Calculated properties

According to r2SCAN+rVV10//rev-vdW-DF2, decomposition of adsorbed SiF(CH3)3 to adsorbed SiF(CH3)2 and adsorbed CH3 on the W(110) surface (remark: not checked against measurements) has a surface reaction energy ΔE, each adsorbate in its own cell of -1.35 eV. At the PBEsol on HSE06 geometries level, Cd on Si's site in zinc-blende SiGe (F-43m) (an ordered alloy, charge -1, spin 1/2, about Cs symmetry, nucleus: Cd with 4 Ge at 2.51 to 2.63 Å, part of the defect, 2.63 Å from the atom with the most spin) (remark: sensitive to the k-mesh; the isotropic part lacks core polarization) shows a Fermi contact coupling constant of ¹¹¹Cd of 23.1 MHz and an axial hyperfine parameter b of ¹¹¹Cd (defined by A∥ = a + 2b) of -41.8 MHz. According to ωB97X-D3(BJ), the transition state of the gas-phase protolysis Ti(CH3)Cl3 + CH3OH → Ti(CH3O)Cl3 + CH4 (singlet path) has a breaking Ti–C bond length of 2.28 angstrom, a Mayer bond index of the breaking Ti···C bond of 0.75, a breaking H–O bond length of 1.20 angstrom, a Mayer bond index of the breaking H···O bond of 0.42, an interatomic distance R(Ti-O) of the incipient bond of 1.97 angstrom and a forming-bond Ti-O Mayer BO of 0.61. According to optB88-vdW//rev-vdW-DF2, the reaction HfHCp(NH)* → HfH(Cp)* + NH* on Hf/N-terminated HfN(100) (remark: this method puts whole depositions too far uphill) has a surface reaction energy ΔE, each adsorbate in its own cell of 1.88 eV. At the PBE0-D3(BJ)//ωB97X-D3(BJ) level, the gas-phase ligand exchange Cu(iPr-amd) + SiH2Cl2 → CuH + SiHCl2N(C(CH3)(NCH(CH3)2))(CH(CH3)2) (iPr-amd: N,N'-diisopropylacetamidinate) (remark: not checked against measurements) shows a 298 K activation enthalpy for the singlet channel measured from the separated-reactant asymptote of -17.9 kJ/mol. According to HSE06 on r2SCAN geometries, an O atom (bonded to 2 Ga and 1 Zn at 1.83 to 2.03 Å) (the higher in coupling of 2 such) in amorphous Ga-Zn-O with Ga:Zn = 1:2 (quenched structure 6, no defects) (remark: such values missed their lab check; a learned potential made the glass) has a nuclear quadrupole coupling constant C_Q of ¹⁷O of 6.15 MHz. At the rev-vdW-DF2 level, the reaction Ti(N(CH3)2)4* → Ti(CH3NCH2)(N(CH3)2)3* + H* on Si-terminated C54-TiSi2(111) precovered with 3.9 N(CH3)2 per nm² (1.82 nm² surface supercell) (remark: this method missed its lab check on clean surfaces' barriers; the search may have missed a lower arrangement of the layer; it binds differently on the clean surface) shows a transition-state energy relative to that on the clean surface, both referenced to the gas phase of 1.62 eV. At the hybrid DFT (HSE06) level, an interstitial hydrogen atom next to a phosphorus dopant on a silicon site in α-quartz SiO2 (P3221) (spin state with total moment 1 μB for defect charge +1 and 0 μB for defect charge 0, metastable form of the defect at charge +1) (remark: one charge is never the lowest (negative U); the carrier changes its orbital on the way; one vibration describes it poorly; from an extrapolated curve; such barriers missed their lab check, and real ones can be far lower) shows a classical barrier for hole capture at charge state 0 (configuration-coordinate diagram) of 0.01 eV. According to LAK on r2SCAN geometries, an O atom (bonded to 4 In; to 3 In without the defect; 3.80 Å from the defect) at an O vacancy with one H 2.6 Å away (charge -1; as H on metal; the missing O was bonded to 3 In and 1 Ga; the metals nearest to the vacant site are In at 1.7 Å, Ga at 2.2 Å, In at 2.2 Å, Ga at 2.5 Å and Ga at 3.5 Å) in amorphous In-Ga oxide (In:Ga = 2:1) (remark: such values missed their lab check; a learned potential made the glass; metals trap two of the electrons, and in HSE06 such forms are almost never as stable as charge +1) has a nuclear quadrupole coupling constant C_Q of ¹⁷O of 3.07 MHz. According to hybrid DFT (HSE06), a carbon dopant on an oxygen site next to an aluminum dopant on a zirconium site in monoclinic ZrO2 (P21/c) (charge 0, spin 1/2, on the O site with 3 Zr at a mean 2.09 Å, about C1 symmetry, nucleus: O with 1 C at 1.45 Å and 3 Zr at 2.15 to 2.29 Å, 1.45 Å from the atom with the most spin) (remark: this charge is never the stable one) has a principal component of A(¹⁷O) with the smallest absolute value of 3.43 MHz, an oxygen-17 hyperfine interaction tensor eigenvalue with the middle absolute value of 5.84 MHz, an oxygen-17 hyperfine interaction tensor eigenvalue farthest from zero of -35.4 MHz and an A_iso^core(¹⁷O) of 9.91 MHz. According to DD-PBE0 on r2SCAN geometries, an extra Mn atom in fluorosilicate glass (SiOF) with 7% F (charge q = +1, average of all cells) (remark: not checked against measurements; the glass is a bond-switching model) has a barrier to diffuse 10 Å from its lowest-energy site of 0.82 eV. According to HSE06+rVV10 on r2SCAN+rVV10 geometries, one yttrium atom on an unsupported 1H-MoSe2 monolayer with two neighbouring columns of selenium removed (remark: not checked against measurements; the highest hop lies on one face, not in the crossing; leaving the opening costs more) has a trans-sheet penetration energy barrier measured from the deepest adsorption or binding site of 0.94 eV. According to r2SCAN-D4/SMD//B3LYP-D4, the NH3-assisted oxidation by H2O2 in water of the Ge-Si bond in a Ge(SiH3)(OH)2-SiH3 cluster representing SiGe (stepwise oxidation, alternative to the lowest path found, 3 added explicit waters, 1 M preassembled etchant) (remark: this method missed its lab check; ωB97M-V's barriers for Ge and SiGe are far above those from measured etch rates) has an activation free energy at 25 °C (largest rise from the reactants or any earlier minimum) of 32.5 kJ/mol. At the HSE06 on r2SCAN geometries level, a Zn atom (neighbours O at 1.94, 2.01, 2.08 and 2.10 Å; nearest metal Zn at 2.89 Å; 5.36 Å from the defect) at an O vacancy holding one H (charge 0; as H on metal; the missing O was bonded to 3 In; nearest metals In at 2.1 Å, In at 2.2 Å, In at 2.8 Å, In at 3.5 Å and Zn at 3.6 Å) in amorphous In-Zn-O with In:Zn = 1:5 (remark: a learned potential made the glass; it may ionize in a larger cell; this form is never the stable one in HSE06) shows a spin-up minus spin-down s-electron count in the atomic PAW sphere of 0.003 electrons, a np↑ − np↓ within the atomic PAW sphere of 0.002 electrons and a net spin of d character in the atom's projector augmented-wave sphere of 0.001 electrons. At the DFT (r2SCAN) level, an O atom (bonded to 1 Ga and 3 Zn; 3.58 Å from the defect) at an O vacancy with one H 2.4 Å away (charge -1; as H on metal; the missing O was bonded to 4 Zn; the metals nearest to the vacant site are Zn at 1.6 Å, Zn at 1.6 Å, Zn at 1.8 Å, Zn at 2.3 Å and Zn at 3.2 Å) in amorphous Ga-Zn-O with Ga:Zn = 1:5 (remark: not checked against measurements; a learned potential made the glass; the structure isn't a minimum in HSE06; it may ionize in a larger cell; metals trap two of the electrons, and in HSE06 such forms are almost never as stable as charge +1; without the cell's charged background, about 0.2 eV higher per unit of positive charge; with the core hole its sign may differ) shows an O 1s binding energy shift in the initial-state approximation, relative to the O mean in the pristine film of 0.06 eV and an initial-state contribution to the O 1s binding energy shift, referenced to the same atom with no defect present of -0.12 eV. At the DD-r2SCAN level, a lithium dopant on an aluminum site next to a beryllium dopant on an aluminum site in AlN (ground-state structure at each charge state q) (remark: the pair may not be bound; not checked against measurements) shows a P_min (q = -2, EF at VBM), lowest principal value of the elastic dipole tensor Pij (P > 0 for expansion) of -12.0 eV, a middle principal elastic dipole moment at charge -2, Fermi level at VBM (sign convention: positive expands the crystal) of 7.5 eV and a maximum eigenvalue of the elastic dipole tensor Pij for q = -2 and EF = E_VBM (positive = expansive) of 8.9 eV. According to r2SCAN on r2SCAN+rVV10 geometries, a Si atom (bonded to 2 H and N, and to N of the surface) of intact adsorbed trisilylamine on bare cubic TaN(100), distorted (coverage 0.65 per nm²) (remark: the thin slab distorts; the surface is metastable, as it has a lower form; at best metastable, as a reacted form is lower; a bond of the surface opens) has a Bader charge on Si in the ground state of 2.77 e, a net Bader charge of the core-ionized silicon atom, core-hole charge included of 2.00 e and an adsorbate's uptake of Bader electrons in response to core ionisation (overstates the charge transfer) of 1.00. At the B2GP-PLYP-D3(BJ)//ωB97X-D3(BJ) level, the gas-phase dissociative ionization e⁻ + Co(MeCp)(chd) → Co(MeCp)⁺ + chd + 2 e⁻ (chd: 1,3-cyclohexadiene) (remark: not checked against measurements; the double hybrid and the other functionals disagree) shows a minimum energy thermochemically required for the reaction at 0 K of 10.55 eV. According to PBEsol ΔSCF on r2SCAN+rVV10 geometries, a C atom (bonded to 3 H and Al; one of 2 alike) of intact adsorbed AlMe2Cl on hydroxylated anatase TiO2(001) surface (4.7 terminal OH/nm²) (adsorbed at a surface density of 0.78 × 10¹⁴ per cm²) (remark: its lab check passed, but had no case like this; the real surface's full reconstruction is left out; at best metastable, as a reacted form is lower) has a BE(C 1s) relative to E_vac of the surface prior to adsorption (single-line experimental calibration) of 288.45 eV. At the DFT (r2SCAN) level, an O vacancy near the interface of orthorhombic Hf0.5Zr0.5O2(100) on amorphous Al2O3 (0.8 Å into the orthorhombic Hf0.5Zr0.5O2 from interface 1, total charge 0, reaction: the O vacancy + H2 → 2 H on its cations) (remark: one path at one site in one model; the bonds that change differ from those named; a carrier stays in the bands, so the reacting atoms have another charge; not checked against measurements) shows a back-reaction barrier, Eb,rev of 0.57 eV. According to rev-vdW-DF2, CH3CH(CH3)OH adsorbed on Ir(111) precovered with 1.9 (MeCp) per nm² (1.61 nm² cell) has a r(C–C) within the adsorbate of 1.52 angstrom and an internal C-O bond length of the adsorbate of 1.44 angstrom. At the ωB97M-V/SMD//B3LYP-D4 level, B–O bond cleavage in B(OH)2-OSi(OH)3 (a borosilicate glass cluster model) by HF2⁻ in aqueous solution (explicit solvation by 4 further H2O, 1 mol dm⁻³ etchant, by an associative mechanism) (remark: this method missed its lab check; the change with temperature is unreliable) shows an activation free energy at 80 °C (largest rise from the reactants or any earlier minimum) of 49.4 kJ/mol and a decadic logarithm of the Eyring–Polanyi rate per bond in s⁻¹ at 80 °C with etchant at 1 mol dm⁻³ of 5.6. According to hybrid DFT (HSE06), oxygen vacancy (V_O) in amorphous indium silicon zinc oxide with In:Si:Zn = 3:1:2 (average over 3 sites with 2 In + 1 Zn around the O site, EF at the CBM, relative to ½O2) (remark: a learned potential made the glass; not checked against measurements) has an E^f (q = +2) of 2.71 eV. At the DFT (r2SCAN) level, an O atom (bonded to 3 Ga; 2.84 Å from the defect) at interstitial H (charge -1; as H on metal; nearest metals Ga at 1.5 Å, Ga at 2.7 Å, Ga at 2.9 Å, In at 3.2 Å and Ga at 3.3 Å) in amorphous In-Ga-O with In:Ga = 1:5 (remark: not checked against measurements; a learned potential made the glass; usually not the lowest form at this charge; includes a lasting rearrangement of the glass; without the cell's charged background, about 0.2 eV higher per unit of positive charge; with the core hole its sign may differ) shows an O 1s binding energy shift in the initial-state approximation, relative to the O mean in the pristine film of 0.00 eV and an initial-state contribution to the O 1s binding energy shift, referenced to the same atom with no defect present of -0.10 eV.